CsRb2InCl6 (space group R3) was studied in PET-OMat-S (machine-learned potential), where its bulk modulus equals 13 GPa.